DFT results

With r2SCAN, we obtain for interstitial Ar in titanium monocarbide (No. 225) (another low site, Ar takes a site of C and pushes that atom out, Ar next to 6 Ti and 12 C, host C displaced off the lattice sites, 0.04 Å from the nearest ideal C site) a ħω_min of the three Ar normal modes (frozen host) of 33 meV, a second-lowest of the three local vibrational mode energies of Ar (host atoms fixed) of 36 meV and a highest Ar vibrational frequency ħω in the rigid-lattice approximation of 37 meV.